Simulation summary

Si, N–Sn defect pair (NSi–SnSi), charge 0, spin 1/2, about C3v symmetry, nucleus: Sn with 3 Si at 2.54 Å and 1 N at 2.84 Å, part of the defect and with the most spin; PBEsol on HSE06 geometries; Voronoi spin population of the atom: 0.265 electrons
4H-CSi, B–N defect pair (BC–NC), 4H polytype, charge +1, spin 1/2, on the hexagonal site of C and the quasi-cubic site of C, about C1 symmetry, nucleus: Si with 3 C at 1.87 to 1.90 Å and 1 B at 2.00 Å, 2.0 Å from the atom with the most spin; r2SCAN on HSE06 geometries; Voronoi spin population of the atom: 0.082 electrons
m-HfO2, Mo substitutional on Hf (MoHf), charge 0, spin 1, about C1 symmetry, nucleus: Hf with 7 O at 2.04 to 2.24 Å, 3.41 Å from the atom with the most spin; PBEsol on HSE06 geometries; Voronoi spin population of the atom: 0.004 electrons